Simulation summary

Compound	Case	Method	Remark	Result
gas-phase electron-impact dissociative ionization Hf(CF3)Cl3 + e⁻ → Cl⁺ + Hf(CF3)Cl2 + 2e⁻	-	B2GP-PLYP-D3(BJ)//ωB97X-D3(BJ)	not checked against measurements	thermochemical threshold energy at 0 K 18.33 eV
MoN_ads → Mo_ads + N_ads on the (111) surface of molybdenum	-	harmonic transition-state theory on optB88-vdW//rev-vdW-DF2	the same calculation in rev-vdW-DF2 missed its lab check on barriers	log10 of the forward rate constant in s⁻¹ (200 °C) 4.7; log10 of the forward rate constant in s⁻¹ (300 °C) 6.2; log10 of the forward rate constant in s⁻¹ (400 °C) 7.2; log10 of the backward rate constant in s⁻¹ (300 °C, per site at unit coverages) 3.6
the 180° domain wall on (11-20) in wurtzite AgI	the armchair inversion boundary, at +3% biaxial strain across the polar axis	r2SCAN+rVV10	-	mean bond length of Ag (inside a domain) 2.845 Å; mean bond length of Ag (at the wall) 2.864 Å; mean bond length of Ag (at the moving wall's transition state) 2.847 Å
hydroxylated α-Al2O3(0001), with 15.3 bridging OH per nm²	band of the O-H stretch of hydrogen-bonded OH bonded to two Al (the lower in wavenumber of 2 such; one mode per cell) at the reacting site after the step O-H* + Hf(OMe)4 → O-Hf(OMe)3* + MeOH, 1.4 nm² cell	r2SCAN+rVV10	such values missed their lab check in r2SCAN+rVV10; the product may have lower forms; rough for a hydrogen-bonded group	anharmonic wavenumber (Morse estimate) 3014 cm-1